DFT results

Within r²SCAN+rVV10, ZrO₂:Ba (3.12 cat%) in the monoclinic P21/c phase with compensating V_O on 1.56% of sites (clamped to the polar phase's (111) plane at +1% biaxial strain, in its own lowest orientation, one quasi-random Zr31BaO63 cell) is found to have an effective coordination number of barium of 6.4, a mean interatomic distance from Ba to its bonded neighbors of 2.585 Å, an effective coordination number of zirconium of 6.6, a mean interatomic distance from Zr to its bonded neighbors of 2.133 Å, an effective coordination number of oxygen of 3.3 and a mean interatomic distance from O to its bonded neighbors of 2.130 Å.

Within r²SCAN+rVV10, HfO₂ (polar orthorhombic Pca2₁) doped with Ba on 3.12% of the cation sublattice and charge-balanced by vacancies on 1.56% of O sites (clamped to the polar phase's (001) plane at +2% biaxial strain, in its own lowest orientation, one quasi-random Hf31BaO63 cell) is found to have an effective coordination number of barium of 6.8, a mean interatomic distance from Ba to its bonded neighbors of 2.604 Å, an effective coordination number of hafnium of 6.5, a mean interatomic distance from Hf to its bonded neighbors of 2.134 Å, an effective coordination number of oxygen of 3.3 and a mean interatomic distance from O to its bonded neighbors of 2.135 Å.